Simulation summary

gas-phase IrClBr2 fragmenting into IrBr2 and atomic chlorine
functional: PBE0-D3(BJ)//ωB97X-D3(BJ)
remark: not checked against measurements
bond dissociation energy (BDE) at 0 K: 2.64 eV

wurtzite CdSe, Cr on the Cd site (CrCd)
functional: r2SCAN+rVV10
Bader charge of the Cr atom in charge state +2: 1.29 e
Bader charge of the Cr atom in charge state +1: 1.27 e
Bader charge of the Cr atom in charge state 0: 1.13 e